Calculated properties

Na2Li3F5 (space group I4/mmm) by PW91 (remark: doubtful) -> direction-averaged hole mass m_h (harmonic mean) 3.362 m0
monoclinic Ge2NiPdPt2Si2 (space group Pm), +4.5% shear deformation between [100] and [001] by AM05 -> electronic DOS in a window of about ±0.2 eV centered on the Fermi energy 0.294 states/eV per atom